First-principles data

At the DFT (PBEsol) level, rhombohedral BiNa2O6Ta (space group #146) (ε_biax = +1.6% in the (10-10) plane, all other strains zero) shows a calculated band gap of 1.0 eV. At the AM05 level, tetragonal AlN3Sc2 (space group #139) shows a calculated band gap of 0.2 eV. According to TASK, rhombohedral ordered Mg0.5Zn0.5PbTe2 (space group #160) has a calculated band gap of 1.6 eV. In experiments on ZrGe (Pnma), the band gap is 0 eV (metallic, no gap). At the HSE06 hybrid DFT level, ZrGe (space group P21/m) shows a calculated band gap of 0.0 eV. At the WC level, tetragonal Hf2Rh3Y (space group #123) shows a calculated band gap of 0.0 eV. At the DFT-LDA level, orthorhombic Br2Cl2In3O4Sc (space group #42) shows a calculated band gap of 2.4 eV. According to HSE06 hybrid DFT, Au6InSn (space group Fm-3m) has a calculated band gap of 0.0 eV. According to DFT (PBEsol), hexagonal BrF2K (space group #194) (with the lattice vectors of RbBrF2) has a calculated band gap of 2.7 eV.